We ran r2SCAN+rVV10 on Cd3F12Hg2Zn (Pmm2) and found that its crystallographic density D_x is 7.43 g/cm³ and its crystal binding energy relative to isolated atoms is 3.21 eV atom⁻¹.
When AgBi2Te4 (C2/m) is calculated with r2SCAN+rVV10, the crystallographic density D_x is 7.78 g/cm³, the crystal binding energy relative to isolated atoms is 2.77 eV atom⁻¹ and the total DOS at the Fermi energy is 0.442 per eV per atom.
When Ta7W (Pm-3) is calculated with r2SCAN+rVV10, the crystallographic density D_x is 16.77 g/cm³, the energy above the convex hull of competing phases is 63 meV/atom, the crystal binding energy relative to isolated atoms is 8.32 eV atom⁻¹ and the total DOS at the Fermi energy is 1.16 per eV per atom.
When SrMgSiO4 (Pnma) is calculated with r2SCAN meta-GGA, the crystallographic density D_x is 3.66 g/cm³, the energy above the convex hull of competing phases is 35 meV/atom and the crystal binding energy relative to isolated atoms is 5.95 eV atom⁻¹.
When F6LiMgRh (P42nm) is calculated with r2SCAN meta-GGA, the crystallographic density D_x is 4.19 g/cm³ and the crystal binding energy relative to isolated atoms is 4.37 eV atom⁻¹.
When CaHf(BO3)2 (R-3) is calculated with r2SCAN meta-GGA, the crystallographic density D_x is 4.98 g/cm³, the energy above the convex hull of competing phases is -4 meV/atom and the crystal binding energy relative to isolated atoms is 6.97 eV atom⁻¹.
We ran r2SCAN+rVV10 on GePtS (P213) and found that its crystallographic density D_x is 9.79 g/cm³, its energy above the convex hull of competing phases is 18 meV/atom and its crystal binding energy relative to isolated atoms is 5.09 eV atom⁻¹.
When Nb5Ga3Al18 (Cmmm) is calculated with r2SCAN meta-GGA, the crystallographic density D_x is 4.69 g/cm³, the energy above the convex hull of competing phases is 38 meV/atom, the crystal binding energy relative to isolated atoms is 4.38 eV atom⁻¹ and the total DOS at the Fermi energy is 0.19 per eV per atom.
When Mg2P2Th (P-3m1) is calculated with r2SCAN meta-GGA, the crystallographic density D_x is 5.33 g/cm³, the energy above the convex hull of competing phases is 122 meV/atom, the crystal binding energy relative to isolated atoms is 4.21 eV atom⁻¹ and the total DOS at the Fermi energy is 0.40 per eV per atom.
When Ba35O36Pd (Amm2) is calculated with r2SCAN meta-GGA, the crystallographic density D_x is 6.20 g/cm³, the energy above the convex hull of competing phases is 37 meV/atom and the crystal binding energy relative to isolated atoms is 5.14 eV atom⁻¹.
When Mg2N3Ta (C2/c) is calculated with r2SCAN meta-GGA, the crystallographic density D_x is 7.29 g/cm³, the energy above the convex hull of competing phases is 13 meV/atom and the crystal binding energy relative to isolated atoms is 5.60 eV atom⁻¹.
We ran r2SCAN+rVV10 on RbGaGe4Se10 (I-4) and found that its crystallographic density D_x is 3.60 g/cm³, its energy above the convex hull of competing phases is 52 meV/atom and its crystal binding energy relative to isolated atoms is 3.42 eV atom⁻¹.
We ran DFT (PBEsol) on Ce2Ta2C3 (C2/m) and found that its crystallographic density D_x is 11.07 g/cm³, its energy above the convex hull of competing phases is -35 meV/atom and its total DOS at the Fermi energy is 0.84 per eV per atom.
When magnesium difluoride (P-31m) is calculated with r2SCAN meta-GGA, the crystallographic density D_x is 3.23 g/cm³, the energy above the convex hull of competing phases is 40 meV/atom and the crystal binding energy relative to isolated atoms is 4.95 eV atom⁻¹. As measured, MgF2 (P42/mnm) has a cohesive energy of 4.91 eV per atom (heats of formation). As measured, MgF2 (sellaite, P42/mnm) has a density of 3.148 g/cm³.
We ran r2SCAN+rVV10 on AlGeLiTe4 (I-4) and found that its crystallographic density D_x is 4.72 g/cm³, its energy above the convex hull of competing phases is 17 meV/atom and its crystal binding energy relative to isolated atoms is 3.25 eV atom⁻¹.
We ran r2SCAN meta-GGA on CNbSnTa (R-3m) and found that its crystallographic density D_x is 10.53 g/cm³, its energy above the convex hull of competing phases is 85 meV/atom, its crystal binding energy relative to isolated atoms is 6.74 eV atom⁻¹ and its total DOS at the Fermi energy is 0.30 per eV per atom.
We ran revTPSS on IrLa2 (Pnma) and found that its crystallographic density D_x is 7.97 g/cm³ and its total DOS at the Fermi energy is 0.74 per eV per atom.
When Al3GaIn4P8 (P1) is calculated with r2SCAN+rVV10, the crystallographic density D_x is 3.92 g/cm³, the energy above the convex hull of competing phases is 7 meV/atom and the crystal binding energy relative to isolated atoms is 3.83 eV atom⁻¹.
We ran r2SCAN+rVV10 on LiCo3Ga4 (Im-3m) and found that its crystallographic density D_x is 8.12 g/cm³, its energy above the convex hull of competing phases is 62 meV/atom, its crystal binding energy relative to isolated atoms is 3.78 eV atom⁻¹ and its total DOS at the Fermi energy is 0.35 per eV per atom.
We ran r2SCAN meta-GGA on La4Pb3 (I-43d) and found that its crystallographic density D_x is 7.99 g/cm³, its crystal binding energy relative to isolated atoms is 4.30 eV atom⁻¹ and its total DOS at the Fermi energy is 0.05 per eV per atom.
When Hf12O23 (C2) is calculated with r2SCAN meta-GGA, the crystallographic density D_x is 10.50 g/cm³, the energy above the convex hull of competing phases is 71 meV/atom and the crystal binding energy relative to isolated atoms is 7.73 eV atom⁻¹.
When ZnGa2P2S (Pmn21) is calculated with r2SCAN meta-GGA, the crystallographic density D_x is 4.12 g/cm³, the energy above the convex hull of competing phases is 19 meV/atom and the crystal binding energy relative to isolated atoms is 3.47 eV atom⁻¹.
We ran r2SCAN+rVV10 on ordered GeSe0.75S0.25 (Pm) and found that its crystallographic density D_x is 5.04 g/cm³, its energy above the convex hull of competing phases is 31 meV/atom and its crystal binding energy relative to isolated atoms is 3.65 eV atom⁻¹.
We ran r2SCAN meta-GGA on Ni2PdTe2 (P21/m) and found that its crystallographic density D_x is 8.40 g/cm³, its energy above the convex hull of competing phases is 33 meV/atom, its crystal binding energy relative to isolated atoms is 3.80 eV atom⁻¹ and its total DOS at the Fermi energy is 0.71 per eV per atom.
When MnZr(BO3)2 (R-3) is calculated with r2SCAN+U, the crystallographic density D_x is 4.20 g/cm³ and the energy above the convex hull of competing phases is 9 meV/atom.
When Ni3SnN (Pm-3m) is calculated with r2SCAN meta-GGA, the crystallographic density D_x is 8.87 g/cm³, the crystal binding energy relative to isolated atoms is 4.41 eV atom⁻¹ and the total DOS at the Fermi energy is 0.727 per eV per atom.
We ran r2SCAN meta-GGA on AuN3Ti4 (P63/mmc) and found that its crystallographic density D_x is 7.85 g/cm³, its energy above the convex hull of competing phases is 23 meV/atom, its crystal binding energy relative to isolated atoms is 6.15 eV atom⁻¹ and its total DOS at the Fermi energy is 0.34 per eV per atom.
When Li4OBrCl (P4/nmm) is calculated with r2SCAN meta-GGA, the crystallographic density D_x is 2.67 g/cm³, the energy above the convex hull of competing phases is 15 meV/atom and the crystal binding energy relative to isolated atoms is 3.60 eV atom⁻¹.
When Li4Na2S8SbV (P-4m2) is calculated with r2SCAN+rVV10, the crystallographic density D_x is 2.23 g/cm³, the energy above the convex hull of competing phases is 106 meV/atom and the crystal binding energy relative to isolated atoms is 3.58 eV atom⁻¹.
When Cd2(C4H3O2N2)2(C2O4)·2H2O (P21/c) is calculated with r2SCAN+rVV10, the crystallographic density D_x is 2.70 g/cm³, the energy above the convex hull of competing phases is 128 meV/atom and the crystal binding energy relative to isolated atoms is 4.90 eV atom⁻¹.
We ran r2SCAN meta-GGA on Sr3S2F2 (I213) and found that its crystallographic density D_x is 3.27 g/cm³ and its crystal binding energy relative to isolated atoms is 4.87 eV atom⁻¹.
We ran r2SCAN meta-GGA on AlAsTeZn (Pmn21) and found that its crystallographic density D_x is 4.80 g/cm³, its energy above the convex hull of competing phases is 47 meV/atom and its crystal binding energy relative to isolated atoms is 3.10 eV atom⁻¹.